Calculated properties

Within r²SCAN, a Mo dopant on a vanadium site in V2AlC (P6_3/mmc) is found to have an atomic magnetic moment of molybdenum of 0 μ_B, a relaxation volume of 3.2 Å^3 and a closest Mo-C contact of 2.08 angstrom.